With DD-r2SCAN, we obtain for Au on Si's site in 4H-SiC in P63mc (on the hexagonal site of Si, net spin 3 μB at charge 0 and 2 μB at charge -1) (remark: such values missed their lab check) an E$_{em}$ for electron capture at q = 0 (vertical, if radiative) of 1.51 eV, a vertical electron photoionization energy of the defect in charge state -1 of 2.05 eV, a vertical luminescence energy for valence-band hole capture, initial defect charge -1 of 1.46 eV and a vertical photoionisation energy for hole release from charge state 0 of 1.99 eV.
Calculations on carbon substituting for oxygen in monoclinic hafnium oxide in P2$_{1}$/c (on the O site with 3 Hf neighbours at a mean 2.08 Å, net spin 0 μB at charge +2 and 1 μB at charge +1, in a metastable form at charge +2) with HSE (remark: one charge is never the lowest (negative U); the spin is unsure; a lower electronic state was found; such energies were too low in their lab check) yield an E$_{em}$ for electron capture at q = +2 (vertical, if radiative) of 1.74 eV and a vertical electron photoionization energy of the defect in charge state +1 of 4.21 eV.